{"compound": "Ge2BiSbTe5", "space_group": "Cm", "method": "DFT-HSE06", "mean electron mass [electron masses]": 0.09}